DFT results

We ran r²SCAN + SOC on PPdTi (space group P-62m) and found that its magnetocrystalline anisotropy constant is -0.37 MJ/m³ and its magnetic anisotropy ΔE is -0.099 meV per magnetic atom.

We ran r²SCAN + SOC on TaCoRuIr (space group Pmmm) and found that its magnetocrystalline anisotropy constant is 0.10 MJ/m³ and its magnetic anisotropy ΔE is 0.035 meV per magnetic atom.

When Mn2Fe3Zn (space group P4/mmm) is calculated with r²SCAN + SOC, the magnetocrystalline anisotropy constant is -1.52 MJ/m³ and the magnetic anisotropy ΔE is -0.15 meV per magnetic atom.

We ran r²SCAN + SOC on AlPd14V (space group P4/mmm) and found that its magnetocrystalline anisotropy constant is -0.036 MJ/m³ and its magnetic anisotropy ΔE is -0.053 meV per magnetic atom.